tetragonal rutile SnO2, Al incorporated on the Sn sublattice next to Zn incorporated on the Sn sublattice, charge -2, spin 1/2, about Cs symmetry, nucleus: Sn with 6 O at 1.99 to 2.15 Å, 2.15 Å from the atom with the most spin / r²SCAN on HSE06 geometries (remark: the isotropic part lacks core polarization) / isotropic component of the tin-119 hyperfine tensor 167 MHz / anisotropic ¹¹⁹Sn hyperfine coupling constant b (A∥ = a + 2b) 7.95 MHz